First-principles data

formula	system	method	remark	result
the aqueous cleavage of the Si-N bond of SiF2-NH in the ring SiF2NH(SiH2NH)3 (a cluster model of silicon nitride) by HF with H3O⁺	3 further explicit waters, etchant at 1 mol/L, its parts already together, associative path	LC-ωPBE-D3(BJ)/SMD//B3LYP-D4	this method missed its lab check; in ωB97M-V/SMD it lies below a neighboring minimum, so is no barrier from that side	G_rel of the 2nd TS (H transfer, 25 °C, reference: reactants at infinite separation) -8.7 kJ mol⁻¹
Si-Ge bond breaking by HF(aq) in SiGe modeled as a SiH2(GeH3)-GeH3 cluster	extra explicit waters: 4, etchant: 1 M, mechanism: associative	ωB97M-V/C-PCM//B3LYP-D4	this method missed its lab check; in ωB97M-V/SMD it lies below a neighboring minimum, so is no barrier from that side	Gibbs free energy of TS2 (Si–Ge bond cleavage) relative to the separated reactants at 25 °C 109.5 kJ mol⁻¹; Gibbs free energy of TS3 (H transfer) relative to the separated reactants at 25 °C 93.8 kJ mol⁻¹
Si–Ge bond cleavage in SiH3-GeH3 (SiGe cluster model) by HF2⁻ and NH4⁺ in aqueous solution	associative route in 1 M pre-associated etchant with 3 extra explicit solvent waters	LC-ωPBE-D3(BJ)/SMD//B3LYP-D4	this method missed its lab check; no saddle was found, so a constrained structure stands in for it	Gibbs free energy of TS2 (Si–Ge bond cleavage) relative to the separated reactants at 25 °C 102.7 kJ mol⁻¹
the aqueous cleavage of the Si-O bond of Si(OH)2F-OSiH3 (a cluster model of SiO2) by water	6 further explicit waters, in pure water, associative path	LC-ωPBE-D3(BJ)/SMD//B3LYP-D4	this method missed its lab check; in ωB97M-V/SMD it lies below a neighboring minimum, so is no barrier from that side	G_rel of the 2nd TS (H transfer, 25 °C, reference: reactants at infinite separation) 35.4 kJ mol⁻¹; Gibbs free energy of TS3 (H transfer) relative to the separated reactants at 25 °C 43.3 kJ mol⁻¹; TS4 Gibbs energy ΔG referenced to the separate reactants at 25 °C (Si–O bond rupture) 48.3 kJ mol⁻¹
the aqueous cleavage of the Ge-O bond of Ge(GeH3)3-OH (a cluster model of germanium) by acid hydrolysis with H3O⁺	3 further explicit waters, etchant at 1 mol/L, associative path	ωB97M-V/C-PCM//B3LYP-D4	this method missed its lab check; the vibrations don't confirm a saddle	G(TS2) − G(separated reactants) for Ge–O bond breaking with H transfer at 25 °C 36.5 kJ mol⁻¹
the aqueous cleavage of the B-N bond of B(NH2)(OH)-NHB(NH2)2 (a cluster model of boron nitride) by HF	3 further explicit waters, etchant at 1 mol/L, associative path	DLPNO-CCSD(T)/CBS//B3LYP-D4 plus ωB97M-V/SMD solvation	this method missed its lab check; in ωB97M-V/SMD it lies below a neighboring minimum, so is no barrier from that side	G_rel of the 2nd TS (H transfer, 25 °C, reference: reactants at infinite separation) 14.1 kJ mol⁻¹; Gibbs free energy of TS3 (H transfer) relative to the separated reactants at 25 °C 14.9 kJ mol⁻¹
the aqueous cleavage of the Ga-As bond of Ga(OH)2(H2O)-AsH2 (a cluster model of GaAs) by water	3 further explicit waters, in pure water, hydrolysis	PBE0-D3(BJ)/SMD//B3LYP-D4	this method missed its lab check; in ωB97M-V/SMD it lies below a neighboring minimum, so is no barrier from that side; includes the metal's uptake of water; the metal may hold too few waters	Gibbs free energy of TS2 (Ga–As bond cleavage) relative to the separated reactants at 25 °C 27.4 kJ mol⁻¹
the aqueous cleavage of the Si-Si bond of Si(SiH3)(OH)2-SiH3 (a cluster model of silicon) by HF	6 further explicit waters, etchant at 1 mol/L, associative path	ωB97M-V/C-PCM//B3LYP-D4	this method missed its lab check; no saddle was found, so a constrained structure stands in for it	G_rel of the second TS (Si–Si bond rupture, 25 °C, zero at the isolated reactants) 71.1 kJ mol⁻¹
aqueous cleavage of the Si-Si bond of SiH(OH)-SiH2 in the ring SiH(OH)(SiH2)5 (a cluster model of amorphous silicon) by F⁻	extra explicit waters: 3, etchant: 1 M, mechanism: associative	PBE0-D3(BJ)/SMD//B3LYP-D4	this method missed its lab check; no saddle was found, so a constrained structure stands in for it	G_rel of the second TS (Si–Si bond rupture, 25 °C, zero at the isolated reactants) 51.9 kJ mol⁻¹
the aqueous cleavage of the Hf-O bond of Hf(OH)3-OZr(OH)3 (a cluster model of doped or mixed HfO2) by H3PO4	3 further explicit waters, etchant at 1 mol/L, a path on which the metal first binds the new group	r2SCAN-D4/SMD//B3LYP-D4	this method missed its lab check; in ωB97M-V/SMD it lies below a neighboring minimum, so is no barrier from that side; a structure keeps a stray imaginary mode; includes the metal's uptake of water; the metal may hold too few waters; forms with a further bridge, which can be much lower, were left out	G_rel of the 2nd TS (H transfer, 25 °C, reference: reactants at infinite separation) -115.1 kJ mol⁻¹
the aqueous cleavage of the Si-H bond of SiH(SiH3)2-H (a cluster model of silicon) by OH⁻	2 further explicit waters, etchant at 1 mol/L, associative path	DLPNO-CCSD(T)/CBS//B3LYP-D4 plus ωB97M-V/SMD solvation	this method missed its lab check; no saddle was found, so a constrained structure stands in for it	Gibbs free energy of TS2 (Si–H bond cleavage) relative to the separated reactants at 25 °C 63.3 kJ mol⁻¹
the aqueous cleavage of the Si-Si bond of SiF-Si at a corner of a ten-atom cage cut from silicon and capped with H, as on a (111) face (a cluster model of silicon) by acid hydrolysis with H3O⁺	3 further explicit waters, etchant at 1 mol/L, associative path	LC-ωPBE-D3(BJ)/SMD//B3LYP-D4	this method missed its lab check; no saddle was found, so a constrained structure stands in for it; probably too high, as the hydronium must stay beside the bond	ΔG‡ measured from the separated reactants at 25 °C (TS2: Si–Si scission and H transfer) 185.9 kJ mol⁻¹
the aqueous cleavage of the Si-Ge bond of Si(OH)3-GeH3 (a cluster model of SiGe) by water (helped by NH3)	3 further explicit waters, etchant at 1 mol/L, associative path	r2SCAN-D4/SMD//B3LYP-D4	this method missed its lab check; in ωB97M-V/SMD it lies below a neighboring minimum, so is no barrier from that side	G_rel of the 2nd TS (H transfer, 25 °C, reference: reactants at infinite separation) 40.5 kJ mol⁻¹; Gibbs energy ΔG of the Si–Ge bond-breaking transition state TS3 at 25 °C referenced to infinitely separated reactants 36.7 kJ mol⁻¹
the aqueous cleavage of the Si-O bond of Si(OH)2F-OSi(OH)3 (a cluster model of SiO2) by HF	1 further explicit water, etchant at 1 mol/L, associative path	ωB97M-V/SMD//B3LYP-D4	this method missed its lab check; in ωB97M-V/SMD it lies below a neighboring minimum, so is no barrier from that side	G_rel of the 2nd TS (H transfer, 25 °C, reference: reactants at infinite separation) 25.9 kJ mol⁻¹
wet chemical oxidation of the Ga-P bond in GaP (cluster model Ga(OH)2(H2O)-PH2) by aqueous Cl2	3 extra explicit H2O, [etchant] = 1 M, multistep oxidation pathway	ωB97M-V/SMD//B3LYP-D4	this method missed its lab check; in ωB97M-V/SMD it lies below a neighboring minimum, so is no barrier from that side; includes the metal's uptake of water; the metal may hold too few waters	Gibbs free energy of TS2 (Ga–P bond cleavage) relative to the separated reactants at 25 °C -228.1 kJ mol⁻¹
Zr-O bond-breaking reaction in wet etching of Zr silicate by aqueous H3PO4 (cluster model Zr(OSiH3)2(OH)-OSiH3)	3 additional explicit waters, etchant concentration 1 mol/L, via initial coordination of the entering group to the metal	PBE0-D3(BJ)/SMD//B3LYP-D4	this method missed its lab check; in ωB97M-V/SMD it lies below a neighboring minimum, so is no barrier from that side; includes the metal's uptake of water; the metal may hold too few waters; forms with a further bridge, which can be much lower, were left out	G_rel of the 2nd TS (H transfer, 25 °C, reference: reactants at infinite separation) -42.1 kJ mol⁻¹
the aqueous cleavage of the Si-H bond of Si(SiH3)2(OH)-H (a cluster model of silicon) by water (helped by H3PO4)	3 further explicit waters, etchant at 1 mol/L, associative path	LC-ωPBE-D3(BJ)/SMD//B3LYP-D4	this method missed its lab check; in ωB97M-V/SMD it lies below a neighboring minimum, so is no barrier from that side	G_rel of the 2nd TS (H transfer, 25 °C, reference: reactants at infinite separation) 104.9 kJ mol⁻¹
rupture of the Si–N linkage of Si(CH3)(OH)2-NHSiH3 (a molecular model of SiCN) on attack by HF together with HCl in water	associative route in 1 M pre-associated etchant with 3 extra explicit solvent waters	LC-ωPBE-D3(BJ)/SMD//B3LYP-D4	this method missed its lab check; in ωB97M-V/SMD it lies below a neighboring minimum, so is no barrier from that side	Gibbs free energy of TS2 (Si–N bond cleavage) relative to the separated reactants at 25 °C -3.1 kJ mol⁻¹
Si-N bond breaking by HF(aq) in SiCN modeled as a SiF3-N(CH3)SiH3 cluster	extra explicit waters: 3, etchant: 1 M, mechanism: associative	PBE0-D3(BJ)/SMD//B3LYP-D4	this method missed its lab check; in ωB97M-V/SMD it lies below a neighboring minimum, so is no barrier from that side	G_rel of the 2nd TS (H transfer, 25 °C, reference: reactants at infinite separation) 8.8 kJ mol⁻¹
Sc-O bond breaking by H3PO4(aq) in Sc2O3 modeled as a ScCl2(H2O)-OSc(OH)2(H2O) cluster	3 additional explicit waters, etchant concentration 1 mol/L, via initial coordination of the entering group to the metal	r2SCAN-D4/SMD//B3LYP-D4	this method missed its lab check; in ωB97M-V/SMD it lies below a neighboring minimum, so is no barrier from that side; includes the metal's uptake of water; the metal may hold too few waters; forms with a further bridge, which can be much lower, were left out	G_rel of the 2nd TS (H transfer, 25 °C, reference: reactants at infinite separation) -130.6 kJ mol⁻¹
attack of the F⁻ ion on Si(SiH3)3–Br (a cluster mimicking halogen-etched silicon) with Si–Br bond cleavage under aqueous conditions	extra explicit waters: 2, etchant: 1 M, mechanism: associative	ωB97M-V/C-PCM//B3LYP-D4	this method missed its lab check; no saddle was found, so a constrained structure stands in for it	Gibbs free energy of TS2 (Si–Br bond cleavage) relative to the separated reactants at 25 °C -64.3 kJ mol⁻¹
the aqueous cleavage of the Y-O bond of Y(OH)2(H2O)-OY(OH)2(H2O) (a cluster model of Y2O3) by F⁻	3 further explicit waters, etchant at 1 mol/L, a path on which the metal first binds the new group	ωB97M-V/C-PCM//B3LYP-D4	this method missed its lab check; in ωB97M-V/SMD it lies below a neighboring minimum, so is no barrier from that side; includes the metal's uptake of water; the metal may hold too few waters; forms with a further bridge, which can be much lower, were left out	G(TS2) − G(separated reactants) for Y–O bond breaking with H transfer at 25 °C -122.5 kJ mol⁻¹
water attack on the SiN_x model cluster Si(NH2)3-NH2 in the aqueous phase with rupture of the Si–N bond	1 additional explicit water molecule(s), neat water, associative pathway	ωB97M-V/SMD//B3LYP-D4	this method missed its lab check; in ωB97M-V/SMD it lies below a neighboring minimum, so is no barrier from that side	Gibbs free energy of TS2 (Si–N bond cleavage) relative to the separated reactants at 25 °C -0.2 kJ mol⁻¹
aqueous-phase reaction Si(OH)3-Si(GeH3)3 + HF2⁻ (Si–Si cleavage, SiGe cluster model)	extra explicit waters: 3, etchant: 1 M, mechanism: associative	ωB97M-V/C-PCM//B3LYP-D4	this method missed its lab check; the vibrations don't confirm a saddle	G_rel of the second TS (Si–Si bond rupture, 25 °C, zero at the isolated reactants) 29.7 kJ mol⁻¹
In-O cleavage by H3PO4(aq) in a model of In silicate (cluster: [In(OH)3-OSi(OH)3]⁻)	3 additional explicit waters, etchant concentration 1 mol/L, via initial coordination of the entering group to the metal	PBE0-D3(BJ)/SMD//B3LYP-D4	this method missed its lab check; in ωB97M-V/SMD it lies below a neighboring minimum, so is no barrier from that side; includes the metal's uptake of water; the metal may hold too few waters; forms with a further bridge, which can be much lower, were left out	G_rel of the 2nd TS (H transfer, 25 °C, reference: reactants at infinite separation) -62.4 kJ mol⁻¹
breaking of the silicon–silicon bond in SiH3-SiH3 (a molecular model of silicon) by the NH2O⁻ ion in water	extra explicit waters: 3, etchant: 1 M, mechanism: associative	PBE0-D3(BJ)/SMD//B3LYP-D4	this method missed its lab check; in ωB97M-V/SMD it lies below a neighboring minimum, so is no barrier from that side; the vibrations don't confirm a saddle	Gibbs energy of the second transition state relative to the separated reactants (Si-O forms and Si-Si breaks, 25 °C) 48.4 kJ/mol
the aqueous cleavage of the Si-O bond of Si(OSiH3)2F-OSiH3 (a cluster model of SiO2) by HF with H3O⁺	3 further explicit waters, etchant at 1 mol/L, its parts already together, associative path	ωB97M-V/SMD//B3LYP-D4	this method missed its lab check; in ωB97M-V/SMD it lies below a neighboring minimum, so is no barrier from that side	G_rel of the 2nd TS (H transfer, 25 °C, reference: reactants at infinite separation) 52.4 kJ mol⁻¹
Si–Si bond scission by HF2⁻ in water for the silicon model cluster SiH2(SiH3)–SiH3	extra explicit waters: 2, etchant: 1 M, mechanism: associative	r2SCAN-D4/SMD//B3LYP-D4	this method missed its lab check; in ωB97M-V/SMD it lies below a neighboring minimum, so is no barrier from that side	G_rel of the second TS (Si–Si bond rupture, 25 °C, zero at the isolated reactants) 96.9 kJ mol⁻¹
oxidation of the Si–C bond in low-k OSG (modeled as a Si(OSiH3)(OH)2-CH3 cluster) by H2O2 in water	3 extra explicit H2O, [etchant] = 1 M, multistep oxidation pathway	ωB97M-V/SMD//B3LYP-D4	this method missed its lab check; probably too high, as this functional overestimates saddles with a long O-O bond	Gibbs energy of the second transition state relative to the separated reactants (C-O forms, Si-C breaks and O-O breaks, 25 °C) 170.5 kJ/mol
hydrolytic Si–N scission by the acid H3O⁺(aq) in a Si(NHSiH3)(OH)2-NHSiH3 cluster representing silicon nitride	extra explicit waters: 3, etchant: 1 M, mechanism: associative	ωB97M-V/SMD//B3LYP-D4	this method missed its lab check; in ωB97M-V/SMD it lies below a neighboring minimum, so is no barrier from that side	G_rel of the 2nd TS (H transfer, 25 °C, reference: reactants at infinite separation) 31.4 kJ mol⁻¹
rupture of the Si–N linkage upon OH⁻ attack on Si(NH2)3–NH2 (a molecular model of silicon nitride) in aqueous media	extra explicit waters: 4, etchant: 1 M, mechanism: associative	LC-ωPBE-D3(BJ)/SMD//B3LYP-D4	this method missed its lab check; in ωB97M-V/SMD it lies below a neighboring minimum, so is no barrier from that side	G_rel of the 2nd TS (H transfer, 25 °C, reference: reactants at infinite separation) 37.7 kJ mol⁻¹
the aqueous cleavage of the Si-O bond of Si(CH2CH2CF3)(CH3)2-OSiH3 (a cluster model of a silylated oxide or low-k film) by acid hydrolysis with H3O⁺	3 further explicit waters, etchant at 1 mol/L, associative path	PBE0-D3(BJ)/SMD//B3LYP-D4	this method missed its lab check; in ωB97M-V/SMD it lies below a neighboring minimum, so is no barrier from that side; probably too high, as the hydronium must stay beside the bond	Gibbs free energy of TS2 (Si–O bond cleavage) relative to the separated reactants at 25 °C 98.9 kJ mol⁻¹